Simulation summary

We ran HSE06 on aluminum-site gold in Al$_{7}$BN$_{8}$ [Cm, no. 8] (chemically ordered alloy, 4b site, 4 N neighbors, mean bond length 1.90 Å) (remark: a charge may not be stable) and found that its highest stable charge is 2 e.

When silicon-site calcium in 4H-carborundum (4H polytype, charge 0, spin 1, on the quasi-cubic site of Si, about Cs symmetry, nucleus: Si with 4 C at 1.85 to 1.88 Å, 1.85 Å from the atom with the most spin, mean of 2 alike) is calculated with HSE06, the net spin on the atom (in its Voronoi cell) is 0.001 electrons, the net s spin on the atom (in its PAW sphere) is -0.003 electrons, the net p spin on the atom (in its PAW sphere) is -0.009 electrons and the net d spin on the atom (in its PAW sphere) is 0.009 electrons.

We ran r2SCAN with a full core hole on an O atom (neighbours In at 2.08 Å (which has 5 O), In at 2.11 Å (6 O), In at 2.12 Å (6 O)) in amorphous indium-gallium oxide (3:1 In:Ga) (melt-quench model no. 5, without defects, 1 eV smearing, energy calibration from the experimental ZnO peak position) (remark: not checked against measurements; a learned potential made the glass) and found that its peak cross-section of the O K-edge absorption (1st of 3 peaks) is 1.17 Mb, its peak cross-section of the O K-edge absorption (2nd of 3 peaks) is 0.63 Mb and its peak cross-section of the O K-edge absorption (3rd of 3 peaks) is 0.81 Mb.

When an ordered alloy formed by replacing 1 out of every 16 W atoms with Zn in wolfram (W) [Im$\bar{3}$m, no. 229] (uncharged W$_{15}$Zn ordered cell, symmetry Pm-3m, pulled along [100] under uniaxial stress) is calculated with r2SCAN, the transverse strain (along [010], at 1% tensile strain) is -0.3 %, the transverse strain (along [010], at 2.5% tensile strain) is -0.7 %, the transverse strain (along [010], at 5% tensile strain) is -1.4 %, the transverse strain (along [010], at 7.5% tensile strain) is -2.2 %, the transverse strain (along [010], at 10% tensile strain) is -3.0 % and the transverse strain (along [010], at 12.5% tensile strain) is -3.9 %.

We ran rev-vdW-DF2 on an ordered monolayer of the phosphonic acid C6H7O3P (R-PO(OH)2 → RPO3H* + ½ H2, R = phenyl) on pristine (100) face of ZrN (Γ = 3.18 molecules nm⁻², 1/cell) (remark: not checked against measurements) and found that its reaction energy per molecule (from the uncoated surface and the gas, negative if favourable) is -4.13 eV, its reaction energy per area (from the uncoated surface and the gas, negative if favourable) is -13.1 eV/nm² and its work function of the uncoated surface is 2.73 eV.

When molybdenum-site magnesium in molybdenum monocarbide (MoC) [P$\bar{6}$m2, no. 187] is calculated with RPBE on r2SCAN geometries (remark: not checked against measurements), the solution energy (against bulk Mg and bulk Mo) is 3.44 eV.

When interstitial Zn in amorphous SnO$_{2}$ (q = +2, average of the lowest-energy sites of the cells) is calculated with r2SCAN (remark: a learned potential made the glass), the Bader charge of Zn is 1.33 e and the net spin moment is 0.0 μB.

We ran r2SCAN on Ru substituting for Al at the coincidence interface of NiAl(110) with Si-terminated 3C-SiC(111) (substitutional solute on the Al sublattice at 0.7 Å from the interfacial plane, 1.16 nm² per solute, 10:14 supercell matching, rotation 10.9°, in-plane strain in SiC of 1.4% and -0.6%) (remark: not checked against measurements; an idealized interface, with no sites tried inside the SiC) and found that its segregation energy from a substitutional site in bulk NiAl (negative if bound) is -0.82 eV.

When the ligand transfer F* + GeCl4 → Cl* + GeFCl3, which hands Cl to a top Zn atom (originally bonded to 5 F) on ZnF$_{2}$(110) (lateral cell area of 1.65 nm²) is calculated with transition-state theory on rev-vdW-DF2//r2SCAN+rVV10 (remark: r2SCAN+rVV10 missed its lab check on barriers; the products lie above the transition state), the log10 of the rate of crossing the barrier in s⁻¹ (from the gas at 1 Torr, per free site, 150 °C) is 1.1, the log10 of the rate of crossing the barrier in s⁻¹ (from the gas at 1 Torr, per free site, 250 °C) is 1.0, the log10 of the rate of crossing the barrier in s⁻¹ (from the gas at 1 Torr, per free site, 350 °C) is 1.0, the log10 of the rate constant of crossing the barrier in s⁻¹ (from the adsorbed state, 150 °C) is 5.7, the log10 of the rate constant of crossing the barrier in s⁻¹ (from the adsorbed state, 250 °C) is 6.9 and the log10 of the rate constant of crossing the barrier in s⁻¹ (from the adsorbed state, 350 °C) is 7.7.

When one Xe atom in amorphous GeSe2 (at one cell's bottleneck, centred 2.5 Å from the nearest atom of the undisturbed glass, closest contact Xe to Se 3.16 Å) is calculated with r2SCAN+rVV10 (remark: not checked against measurements; a learned potential made the glass; the top is approximate, as no saddle converged), the barrier to permeation (highest point of the easiest path through the glass, relative to the free gas) is 1.30 eV, the barrier to diffusion (highest point of the easiest path through the glass, relative to the lowest site) is 1.57 eV and the zero-point correction to the barrier to permeation is 0.01 eV.

We ran HSE06-D3//r2SCAN+rVV10 on acetic acid adsorbed on Si(111), with one OH on each top Si atom (undissociated, 0.87 molecules/nm²) (remark: not checked against measurements; an idealized termination) and found that its adsorption energy (negative if bound) is -0.76 eV.

When NH$_{2}$ adsorbate on Ir(111) predosed with 1.9 hfac per square nanometre (1.61 nm² cell, hfac: hexafluoroacetylacetonate) is calculated with RPBE//rev-vdW-DF2 (remark: the same calculation in rev-vdW-DF2 missed its lab check on clean surfaces; the layer rearranges into a higher form than its reference, and a lower one may exist), the formation energy (against NH3(g) and H2(g)) is 0.41 eV.